First-principles data

## bare (110) face of GaAs, surface As atom (bonded to 3 Ga, and to C of the adsorbate; 0.4 Å below the adsorbate-free surface's top heavy atom) beside intact adsorbed hexafluoroacetylacetone (enol), coverage 0.74 per nm²
PBEsol ΔSCF on r²SCAN+rVV10 geometries results
remark: its lab check passed, but had no case like this; its calibration, in a metal, may not carry over
As 3d5/2 BE (vs. E_vac of the adsorbate-free surface, one-point calibration to experiment): 46.25 eV